First-principles data

Ni3PdCo3Fe7 (P4mm) by r2SCAN → near-Fermi-level density of states (DOS, window half-width ≈ 0.4 eV) 0.695 states/eV per atom, spin polarisation of the electronic states near the Fermi level -59.75 %, maximum atom-resolved spin moment 3.010 μ_B